## rhombohedral antimony telluride
r2SCAN with spin-orbit coupling results
band gap by r2SCAN with spin-orbit coupling: 0.13 eV

## hexagonal BaZnPb (P6₃/mmc, no. 194)
r2SCAN with spin-orbit coupling results
band gap by r2SCAN with spin-orbit coupling: 0.00 eV
topological band gap by r2SCAN: 0.00 eV